1. ZnSnAsSb(11-20) in R3m, 4.3 Å thick layer: r2SCAN+SOC VBM depth below vacuum 5.1 eV
2. NbNO(110) in I41md, 5.6 Å thick layer: PBE average nearest-neighbour interatomic distance 1.886 angstrom, film thickness t from the outermost nuclear positions 4.813 angstrom, smallest interatomic separation 1.847 angstrom
3. ordered MgCl1.5Br0.5(11-20) in P-6m2, 10.8 Å thick layer: PBEsol γ_surf 0.1 J/m²
4. Hf3CoNiSi3 in Cmc21: PBEsol V/N 15 Å^3/atom
5. FePdB2 in Pmn21: r2SCAN (remark: doubtful: the gap is so narrow that the bands may be crossed or inverted) computed energy band gap 0.1 eV
6. BaPd2BiAs in P4mm: PBEsol V/N 24 Å^3/atom
7. Y2Ni2Ge, (100) slab, thickness: approx. 8 Å, indexing: ordered cell, substitution: Cu for outermost Ni: r2SCAN E_vac − EF 3.7 eV
8. wurtzite BP in P63mc, (10-10) surface, 11.0 Å film: AM05 VBM depth below vacuum 4.9 eV
9. ScIn3Al2N6 in Cm: PBE formation energy from the elements -0.7 eV atom⁻¹
10. rhombohedral molybdenum diselenide, 2D sheet, 4 layers thick: HSE06@PBE (remark: doubtful: the step to a band edge, which was taken from another method's bands, may not hold here) E_vac − E_CBM 3.8 eV
11. Sc3GaAl4N8 in R-3m: PET-OMat-S (machine-learned potential) stiffness matrix element C44 127.9 GPa, maximum phonon frequency at Γ (simulation cell) 681.9 1/cm, mixing enthalpy with respect to R-3m ScAlN2 and R-3m GaAlN2 9.477 meV atom⁻¹, νH 0.234, longitudinal acoustic velocity (polycrystalline average) 9.611 km/s, isotropic aggregate VS 5.666 km/s
12. fcc aluminum(001), 10.1 Å thick layer: LDA E_vac − EF 4.4 eV; vs observed: work function = 4.41 eV (fcc, (001) face)
13. TaNb2C3 in I4/mmm, (001) surface, 13.4 Å film: PBE E_vac − EF 3.6 eV
14. MgSb2(010) in P21/m, 6.0 Å thick layer: PBEsol average nearest-neighbour interatomic distance 2.874 angstrom, film thickness t from the outermost nuclear positions 4.426 angstrom, smallest interatomic separation 2.829 angstrom
15. SnGeSiN4 in P21/m, neutral Ge-on-Sn antisite, 28-atom cell, μi = μi(pure element): r2SCAN (remark: doubtful: it includes the strain energy of another functional's geometry) formation energy -0.6 eV
16. ordered LiCl0.75Br0.25 in R-3m: PBE+D3(BJ) V/N 17 Å^3/atom
17. lanthanum hexaboride (LaB6) in Pm-3m, (111) surface, 4.8 Å thick layer: PBEsol average nearest-neighbour interatomic distance 1.810 angstrom, film thickness t from the outermost nuclear positions 3.088 angstrom, smallest interatomic separation 1.620 angstrom
18. ordered Ga0.2Al0.8P(100) in I-4m2, 5.8 Å thick layer: MACE-MPA-0 (machine-learned potential) γ_surf 0.8 J/m²
19. PtNiSi2 in Pm, neutral Pt vacancy (site 3 of 3), 24-atom cell, μi = μi(pure element): r2SCAN+rVV10 (remark: doubtful: it includes the strain energy of another functional's geometry) formation energy 2.2 eV
20. ordered PtGe0.5Si0.5 in P21/m: PBE formation energy from the elements -0.6 eV atom⁻¹
21. InSbSTe2 in R3m, Bi substituting for Te (6-fold site), 1 in 14: LDA computed electronic gap between occupied and empty levels 0.000 eV
22. Au3In in Pmmn: PBEsol formation energy from the elements -0.1 eV atom⁻¹
23. BaSrHf2O6 in Imm2, F replacing O (site 2 of 3), doped with 16.7% fluorine: PBEsol (remark: doubtful) total magnetic moment per cell 0.144 μ_B, maximum local spin moment 0.021 μ_B
24. Cd6SeS5 in Cm: PBEsol formation energy from the elements -0.6 eV atom⁻¹
25. boehmite (HAlO2) in Cmc21, 2D sheet, 2 layers thick: PBE+D3(BJ) VBM depth below vacuum 5.7 eV
26. brucite-type H2ZnO2, 2D sheet, 1 ML: revPBE+D3(BJ) E_vac − E_CBM 1.1 eV
27. B2S2Te, 2D sheet: PBE average DOS within approximately ±0.4 eV of the Fermi level 0.299 states/eV per atom
28. KMnAs in P4/nmm, neutral O interstitial, 24-atom cell: PBE total magnetic moment per cell 0.598 μ_B, maximum local spin moment 3.744 μ_B
29. ThPd(001) in Pnma, 5.8 Å thick layer: r2SCAN E_vac − EF 2.9 eV
30. Ti3CN2 in P-3m1, neutral N vacancy, 24-atom cell, from the pure elements: revPBE (remark: doubtful: it includes the strain energy of another functional's geometry) formation energy 2.2 eV
31. In4GaAs5 in Imm2: r2SCAN formation energy from the elements -0.4 eV atom⁻¹
32. AlIn3Ga4As8 in R3m: PBEsol formation energy from the elements -0.3 eV atom⁻¹